bare Mo(110), surface Mo atom (bonded to H and 10 Mo; level with the adsorbate-free surface's top heavy atom; one of 3 alike) beside reacted trisilylamine (split into H7NSi3 (on Mo) and 2 × H (on Mo)), coverage 0.89 per nm²
functional: r2SCAN+rVV10
remark: other products may be lower
bond length Mo-H: 2.01 Å
shortest bond length Mo-Mo: 2.64 Å
longest bond length Mo-Mo: 3.15 Å